1. tetragonal InGaSc₂N₄ (P4̄2m), same cell size and shape as InGaAl₂N₄: HSE calculated band gap 3.2 eV
2. GaAl2PAs2 (P3m1): WC calculated smallest direct gap 1.336 eV